Calculated properties

According to HSE06+D3, a two-dimensional (2D) nanosheet of H4NI (P4/nmm, no. 129) (2 layers) has a cleavage energy E_cl of 0.28 J m⁻².

At the r2SCAN+rVV10 level, a sheet of Hf2Zr3S7Se3 (Cm) (2 layers) shows a cleavage energy E_cl of 0.31 J m⁻².